Computed values

1. reaction CH$_2$CHCHCH* + O* → CH$_2$CHCCH* + OH* on the Ru(10$\bar{1}$5) surface: rev-vdW-DF2 stretched C-H bond length in the TS geometry (bond breaking) 1.34 Å, H-O separation at the saddle point for the nascent bond 1.31 Å, ν‡ (magnitude of the imaginary frequency, fixed slab) 1380 cm^-1, net QTAIM charge on the adsorbate in the transition state -1.39 e, ZPE difference between transition state and initial state -0.12 eV